First-principles data

Si27C18O45H54 model of porous organosilicate glass (SiCOH) with two methyls for every three silicon atoms, reaction Si-O + HBr → Si-Br + H-O of one molecule with one Si-O bond, at one 1.63 Å bond picked for a low product, with the attacked Si bonded to 3 O and 1 C, and the leaving O to 2 Si at an angle of 151° to the bond, before the molecule comes by r²SCAN+rVV10 (remark: the glass is a bond-switching model) -> Bader charge on the attacked Si atom 3.16 e, Bader charge on the leaving O atom -1.65 e
Si52N56H16 model of Si-rich a-SiN:H with 13% hydrogen content, reaction Si-H + HF → Si-F + H2 of one molecule with one Si-H bond, at one 1.49 Å bond picked for a low transition state, with the attacked Si bonded to 1 H, 2 N and 1 Si, and the leaving H to 1 Si, before the molecule comes by r²SCAN+rVV10 (remark: the glass is a bond-switching model) -> Bader charge on the attacked Si atom 2.19 e, Bader charge on the leaving H atom -0.65 e
amorphous SiO2, reaction Si-O + CH3OH → Si-OCH3 + H-O of one molecule with one Si-O bond, at one 1.64 Å bond picked for a low transition state, with the attacked Si bonded to 4 O, and the leaving O to 2 Si at an angle of 128° to the bond, before the molecule comes by r²SCAN+rVV10 (remark: a learned potential made the glass) -> Bader charge on the attacked Si atom 3.25 e, Bader charge on the leaving O atom -1.62 e
amorphous Si44O66 (SiOₓ, x = 1.5), reaction Si-O + HF → Si-F + H-O of one molecule with one Si-O bond, single typical site, bond length 1.64 Å, target Si coordination: 4 O, leaving O coordination: 2 Si, bond angle at O: 124°, molecule alongside but not yet reacted by r²SCAN+rVV10 (remark: the glass is a bond-switching model) -> Bader charge on the attacked Si atom 3.25 e, Bader charge on the leaving O atom -1.64 e, Bader charge of the molecule-derived F -0.80 e, QTAIM charge of the transferred H atom 0.76 e
amorphous hydrogenated silicon carbide (a-SiC:H) containing 42 at.% hydrogen (Si40C44H60 model), reaction Si-Si + H2 → Si-H + H-Si of one molecule with one Si-Si bond, at one 2.28 Å bond picked as typical, with the attacked Si bonded to 2 C and 2 Si, and the leaving Si to 3 C and 1 Si at angles of 103°, 112° and 117° to the bond, before the molecule comes by r²SCAN+rVV10 (remark: the glass is a bond-switching model) -> Bader charge on the attacked Si atom 1.65 e, Bader charge on the leaving Si atom 1.74 e
organosilicate glass (SiCOH) with one methyl group to each Si (modelled as Si22C22O33H66), reaction Si-CH3 + HCl → Si-Cl + CH4 of one molecule with one Si-CH3 bond, at one 1.85 Å bond picked for a low product, with the attacked Si bonded to 2 O and 2 C, and the leaving C to 3 H and 1 Si at angles of 110°, 111° and 112° to the bond, at the transition state by r²SCAN+rVV10 (remark: the glass is a bond-switching model) -> Bader charge on the attacked Si atom 3.00 e, Bader charge on the leaving C atom -0.44 e, Bader charge of the molecule-derived Cl -0.71 e, QTAIM charge of the transferred H atom 0.15 e
a-SiCN:H (39 at.% H, Si36N22C28H54), reaction Si-CH3 + HBr → Si-Br + CH4 of one molecule with one Si-CH3 bond, product geometry, one site chosen for a low TS energy (before reaction: bond length 1.87 Å, Si under attack bound to 1 N and 3 C, departing C bound to 3 H and 1 Si at 111°, 111° and 112° from the bond) by r²SCAN+rVV10 (remark: the glass is a bond-switching model) -> Bader charge on the attacked Si atom 2.83 e, Bader charge of the molecule-derived Br -0.72 e
a-Al2SiO5, reaction Si-O + H2O → Si-OH + H-O of one molecule with one Si-O bond, at one 1.66 Å bond picked as typical, with the attacked Si bonded to 4 O, and the leaving O to 1 Si and 2 Al at angles of 106° and 116° to the bond, in the product by r²SCAN+rVV10 (remark: a learned potential made the glass; other bonds change too; the attacked bond doesn't fully break) -> Bader charge on the attacked Si atom 3.24 e, Bader charge on the leaving O atom -1.52 e, Bader charge of the molecule-derived O -1.48 e, QTAIM charge of the transferred H atom 0.67 e
a-SiN:H ([H] = 20 at.%, cell composition Si44N62H26), reaction Si-H + HBr → Si-Br + H2 of one molecule with one Si-H bond, at one 1.48 Å bond picked for a low transition state, with the attacked Si bonded to H at 1.48, N at 1.72, N at 1.73 and N at 1.75 Å, and the leaving H to 1 Si, at the transition state by r²SCAN+rVV10 (remark: the glass is a bond-switching model) -> Bader charge on the attacked Si atom 2.94 e, Bader charge on the leaving H atom -0.03 e, Bader charge of the molecule-derived Br -0.70 e, QTAIM charge of the transferred H atom 0.00 e
Si32C16O48H32 supercell representing OSG (SiCOH) with one CH2 bridge per three oxygen bridges, reaction Si-O + HCl → Si-Cl + H-O of one molecule with one Si-O bond, selected typical bond: 1.63 Å, target Si coordination: 3 O and 1 C, leaving O coordination: 2 Si, bond angle at that O: 140°, reported for the transition state by r²SCAN+rVV10 (remark: the glass is a bond-switching model; the attacked bond doesn't fully break) -> Bader charge on the attacked Si atom 3.06 e, Bader charge on the leaving O atom -1.50 e, Bader charge of the molecule-derived Cl -0.77 e, QTAIM charge of the transferred H atom 0.66 e
a-SiCN:H (21 at.% H, Si46N32C26H28), reaction Si-N + HF → Si-F + H-N of one molecule with one Si-N bond, at one 1.79 Å bond picked as typical, with the attacked Si bonded to 3 N and 1 C, and the leaving N to 3 Si at angles of 116° and 120° to the bond, before the molecule comes by r²SCAN+rVV10 (remark: the glass is a bond-switching model) -> Bader charge on the attacked Si atom 3.01 e, Bader charge on the leaving N atom -2.29 e
amorphous Si2N2O, reaction Si-N + HBr → Si-Br + H-N of one molecule with one Si-N bond, at one 1.75 Å bond picked as typical, with the attacked Si bonded to 2 O and 2 N, and the leaving N to 3 Si at angles of 131° and 132° to the bond, in the product by r²SCAN+rVV10 (remark: a learned potential made the glass) -> Bader charge on the attacked Si atom 3.07 e, Bader charge on the leaving N atom -1.96 e, Bader charge of the molecule-derived Br -0.67 e, QTAIM charge of the transferred H atom 0.43 e